Computed values

YCuBC [#129], cobalt-on-copper substitution (Co(Cu)), 1 in every 8 substituted by DFT-r2SCAN -> density of electronic states g(E) within roughly 0.4 eV on either side of the Fermi level 0.297 states/eV per atom
La2ZrRh4Sb3 [#115] by BEEF-vdW -> density of electronic states g(E) within roughly 0.4 eV on either side of the Fermi level 0.758 states/eV per atom